Sc₄N₃H₃ (P3̄m1), (022̄1) surface / r²SCAN / surface energy γ 1.03 J m-2
AuK₃ (Pnma) / r²SCAN+rVV10 / enthalpy of formation -0.11 eV atom⁻¹
K₃SiF₇ (P4/mbm) / r²SCAN / total magnetic moment per atom 0.00 μB per atom
PdZn₁₅Te₁₅ (Pmn2₁), (010) surface / r²SCAN / valence band maximum below the vacuum level 5.15 eV
ZnCa₈Ba₇O₁₆ (P2₁) / r²SCAN0 / total magnetic moment per atom 0.00 μB per atom
SnW₃V₂ (P4/nmm) / r²SCAN / enthalpy of formation 0.01 eV atom⁻¹
Pd₁₃Mg₃Si₂ (P4/mmm) / GGA-PBEsol / calculated band gap 0.00 eV
GeSCl2 (Pna21) / HSE / calculated band gap 4.82 eV